{"formula": "AlKSi", "sg": "P4/nmm", "xc": "PBE", "net magnetic moment [μB/atom]": 0.00}